Simulation summary

* rhombohedral Rb2Nb6VCl18 (11-20) (R-3), terminated by half a layer of Cl over 2 Cl, Cl, Nb, half a layer of Cl and NbCl, from the bulk band edges: r2SCAN+U IP 5.40 eV
* monoclinic BaMoO3 (001) (Cm), terminated by Mo over BaO3, from the bulk band edges: r2SCAN+U IP 5.00 eV
* rhombohedral Sr3MgPtO6 (11-20) (R-3c), terminated by 2 Sr over 2 O, from the bulk band edges: r2SCAN IP 3.22 eV
* triclinic V(PO4)F (011) (P-1), terminated by O over F and PO, from the bulk band edges: HSE06 IP 8.81 eV
* cubic Si(CN2)2 (100) (Pn-3m), terminated by half a layer of Si over 2 N, from the bulk band edges: r2SCAN IP 7.71 eV
* cubic ordered Cd0.125Zn0.875Se (100) (F-43m), terminated by half a layer of Zn over 4 Se, from the bulk band edges: HSE06 IP 5.92 eV
* rhombohedral CaGa2As2 (01-12) (R-3m), terminated by half a layer of Ca over Ga, from the bulk band edges: r2SCAN IP 2.37 eV
* orthorhombic SrCuV2O7 (100) (Pnma), terminated by Sr over 2 O, from the bulk band edges: r2SCAN IP 4.87 eV
* K2GeF6 (P-3m1), (10-10) surface, ending in K over F, from the bulk band edges: r2SCAN IP 7.84 eV
* orthorhombic Cd2ZnSe3 (132) (Imm2), terminated by Se over Cd2ZnSe, from the bulk band edges: r2SCAN+rVV10 IP 5.88 eV
* Ca2GeO4 (Pnma), (100) surface, ending in Ca over 2 O, from the bulk band edges: r2SCAN IP 4.88 eV
* orthorhombic Cs2WO4 (001) (Pnma), terminated by Cs over 2 O, from the bulk band edges: r2SCAN IP 5.71 eV
* GdScO3 (P63/mmc), (10-10) surface, ending in ScO2 over Gd2O2, from the bulk band edges: HSE06 IP 6.45 eV
* tetragonal AgCu2PS4 (112) (I-42m), terminated by S over AgCu2P, from the bulk band edges: HSE06 IP 6.49 eV
* trigonal ordered Ba0.5Ca0.5AgAs (10-11) (P-3m1), terminated by half a layer of Ca over Ag, from the bulk band edges: HSE06 IP 2.60 eV
* orthorhombic SiSe2 (100) (Ibam), terminated by Se over Si, from the bulk band edges: HSE06 IP 6.22 eV